monoclinic C₄H₂N₅O₆Rb (space group Pc, #7); r2SCAN+rVV10 shifted to the HSE06 gap; real part of the refractive index at 589 nm with the electric field 18° off the a axis 1.70; refractive index along the b axis at 589 nm 1.80; refractive index (589 nm, 48° from c) 1.97
stibioclaudetite (SbAsO₃); r2SCAN+rVV10 shifted to the HSE06 gap; refractive index (589 nm, 62° from c) 2.09; refractive index along the b axis at 589 nm 2.14; real part of the refractive index at 589 nm with the electric field 25° off the a axis 2.17
CuTa2(P2O7)3 (space group P21/c); r2SCAN shifted to the HSE06 gap; real part of the refractive index at 589 nm with the electric field 17° off the a axis 1.64; refractive index along the b axis at 589 nm 1.66; refractive index (589 nm, 40° from c) 1.68
hexagonal burnt lime (space group P6₃/mmc, #194); r2SCAN shifted to the HSE06 gap; ordinary refractive index at 589 nm 1.78; c-axis refractive index at 589 nm 1.76; vs measured: CaO (Fm-3m): refractive index = 1.837 (single crystal, at 589 nm, 298 K); CaO (cubic, Fm-3m): refractive index = 1.83 (at 589 nm, light microscopy)
rhombohedral Ag₂PbSnBr₆ (space group R3̄, #148); r2SCAN shifted to the HSE06 gap with spin–orbit coupling; ordinary refractive index at 589 nm 2.58; c-axis refractive index at 589 nm 2.63
FrPaAs2 (space group R-3m); r2SCAN+rVV10 shifted to the HSE06 gap; ordinary refractive index at 589 nm 5.63; c-axis refractive index at 589 nm 3.38
tetragonal Sr₃FeO₄F (space group I4/mcm, #140); r2SCAN+U shifted to the HSE06 gap; ordinary refractive index at 589 nm 1.86; c-axis refractive index at 589 nm 1.90
KFeInF6 (space group C2/c); r2SCAN+U shifted to the HSE06 gap; refractive index (589 nm, 3° from c) 1.43; refractive index along the b axis at 589 nm 1.45; index of refraction at 589 nm approximately perpendicular to the bc-plane 1.45
monoclinic Sr₃Si₄P₆ (space group P2₁/m, #11); r2SCAN shifted to the HSE06 gap; refractive index n for 589 nm light polarised normal to (001) 3.19; refractive index along the b axis at 589 nm 3.27; n (E ∥ a, λ = 589 nm) 3.42
orthorhombic indium titanate (space group Cmcm, #63); r2SCAN shifted to the HSE06 gap; n (E ∥ a, λ = 589 nm) 2.05; refractive index along the b axis at 589 nm 2.10; c-axis refractive index at 589 nm 2.11
monoclinic NaSnClF₂ (space group P2₁/m, #11); r2SCAN shifted to the HSE06 gap; real part of the refractive index at 589 nm with the electric field 39° off the a axis 1.76; refractive index along the b axis at 589 nm 1.89; refractive index (589 nm, 29° from c) 1.89
monoclinic Cs₂Mn(AsO₄)(CO₃) (space group P2₁/m, #11); r2SCAN+U shifted to the HSE06 gap; refractive index along the b axis at 589 nm 1.60; index of refraction at 589 nm approximately perpendicular to the bc-plane 1.72; refractive index (589 nm, 9° from c) 1.78